## TiRh2Ni [P4/mmm]
WC results
electronic DOS in a window of about ±0.2 eV centered on the Fermi energy: 0.923 states/eV per atom
average electron speed at the Fermi level: 3.347 10⁵ m/s

## SrPtP2 [P2/m, no. 10]
HSE06 results
K0: 78 GPa

## NbW3 [P4/mmm, no. 123]
r2SCAN results
K0: 282 GPa

## AlBP2 [P3m1, no. 156], at a pressure of 6 GPa
HSE12 results
average volume per atom: 15.0 Å^3/atom

## CuCd2GaS4 [I-4, no. 82]
PET-MAD-S 1.6 (machine-learned potential) results
frequency of the lowest Γ-point optical mode (negative values denote imaginary frequencies): 60.91 cm⁻¹

## Mg2ZnO3 [I4/mmm, no. 139], at a pressure of 4 GPa
r2SCAN results
lattice parameter a: 2.968 Å
unit-cell edge length c: 12.57 Å
density ρ: 4.859 g/cm³
⟨dNN⟩: 2.085 Å
minimum first-shell distance around Mg: 2.082 Å
longest Mg bond length in the first coordination shell: 2.099 Å

## Sc3Co2Sn [P4/mmm, no. 123]
PBEsol results
electronic DOS in a window of about ±0.4 eV centered on the Fermi energy: 0.603 states/eV per atom
spin polarization around the Fermi energy: 4.62 %
maximum phonon frequency at Γ (simulation cell): 281.9 cm⁻¹
highest spin magnetic moment among all atomic sites: 0.257 μ_B

## Ti2Mo2S5Te3 [P3m1], +2.25% uniaxial strain along [1-100], other dimensions held
optB86b-vdW results
electronic DOS in a window of about ±0.4 eV centered on the Fermi energy: 0.460 states/eV per atom

## Ba2AuP [Fm-3m], +1.5% biaxial strain in the (111) plane, other dimensions held
PBEsol results
strain energy: 3.944 meV per atom
⟨σ∥⟩ (tension positive): 1.401 GPa

## In5Al2P4As3 [R3m, no. 160], +0.8% (0001) biaxial strain
HSE06 results
frequency of the lowest Γ-point optical mode (negative values denote imaginary frequencies): 31.42 cm⁻¹

## Nb2WAl3 [R-3m, no. 166]
PBEsol+DMFT results
maximum dynamically screened moment of a d shell in the paramagnetic state: 0.118 μ_B
largest instantaneous d-shell magnetic moment: 1.745 μ_B
m*/m_band: 1.085

## NiAu3In2 [P-3m1]
AM05 results
electronic DOS in a window of about ±0.2 eV centered on the Fermi energy: 0.323 states/eV per atom

## GaAl2As3 [C2221, no. 20]
PBEsol results
longitudinal wave velocity of the polycrystalline aggregate: 5.443 km/s
transverse sound velocity vt of the polycrystalline aggregate: 3.097 km/s
Debye temperature from elastic constants: 361.5 K

## Ba2SrMnReO8 [R3m]
PBEsol results
average volume per atom: 15.5 Å^3/atom

## Ir6SiGe [I-42m, no. 121]
vdW-DF3-opt2 results
average volume per atom: 14.1 Å^3/atom

## TiPdIn [P63/mmc, no. 194]
PBEsol results
ρ0λ along c: 5.159 10⁻¹⁶ Ω m²